r2SCAN run on Ge3O4 [P4_2/mbc, #135], 300 K finished: median free path (heat carriers) = 83 nm, median speed (heat carriers) = 2.9 km/s, median lifetime (heat carriers) = 25 ps
r2SCAN run on intermetallic Mn3Pd5 [Cmmm, #65], 300 K finished: median free path (heat carriers) = 12 nm, median speed (heat carriers) = 2.4 km/s, median lifetime (heat carriers) = 5.0 ps
r2SCAN run on B2MgO4 [C2/c, #15], 300 K finished: median free path (heat carriers) = 34 nm, median speed (heat carriers) = 5.5 km/s, median lifetime (heat carriers) = 5.4 ps
r2SCAN run on CaLa2ZrO6 [R3], at 600 K finished: median free path (heat carriers) = 40 nm, median speed (heat carriers) = 3.0 km/s, median lifetime (heat carriers) = 11 ps
r2SCAN run on half-Heusler BiCoZr, 600 K finished: median free path (heat carriers) = 28 nm, median speed (heat carriers) = 2.4 km/s, median lifetime (heat carriers) = 11 ps
r2SCAN run on Cs2Mo3O12Se [P6_3, #173], 300 K finished: median free path (heat carriers) = 4.4 nm, median speed (heat carriers) = 1.6 km/s, median lifetime (heat carriers) = 4.3 ps
r2SCAN+rVV10 run on barium lanthanum indium selenide Ba3LaInSe6 [R-3c, #167], 300 K finished: median free path (heat carriers) = 16 nm, median speed (heat carriers) = 1.9 km/s, median lifetime (heat carriers) = 8.8 ps
r2SCAN run on calcium copper oxide CaCu3O4 [Pm-3n, #223], 300 K finished: median free path (heat carriers) = 51 nm, median speed (heat carriers) = 3.7 km/s, median lifetime (heat carriers) = 13 ps
r2SCAN run on InMg2O6Sb [R3, #146], 600 K finished: median free path (heat carriers) = 32 nm, median speed (heat carriers) = 3.7 km/s, median lifetime (heat carriers) = 7.4 ps
r2SCAN run on Cu3Au-type CrPt3, 600 K finished: median free path (heat carriers) = 8.2 nm, median speed (heat carriers) = 2.0 km/s, median lifetime (heat carriers) = 3.9 ps
r2SCAN run on copper titanium molybdenum selenide Cu6TiMoSe8 [P-42m, #111], 300 K finished: median free path (heat carriers) = 90 nm, median speed (heat carriers) = 1.8 km/s, median lifetime (heat carriers) = 40 ps
r2SCAN run on ScGaS3 [Pnma], at 600 K finished: median free path (heat carriers) = 43 nm, median speed (heat carriers) = 2.5 km/s, median lifetime (heat carriers) = 16 ps
r2SCAN run on KNaTiO3 [C2/c], at 600 K finished: median free path (heat carriers) = 3.8 nm, median speed (heat carriers) = 3.2 km/s, median lifetime (heat carriers) = 1.5 ps
r2SCAN+rVV10 run on MgHgSn2As4 [I-4], at 300 K finished: median free path (heat carriers) = 72 nm, median speed (heat carriers) = 1.6 km/s, median lifetime (heat carriers) = 45 ps
r2SCAN run on melilite-type Ge2OS6Sr2Zn, 600 K finished: median free path (heat carriers) = 21 nm, median speed (heat carriers) = 2.4 km/s, median lifetime (heat carriers) = 7.8 ps
r2SCAN+rVV10 run on As7In8P [F-43m, #216], 600 K finished: median free path (heat carriers) = 200 nm, median speed (heat carriers) = 2.3 km/s, median lifetime (heat carriers) = 110 ps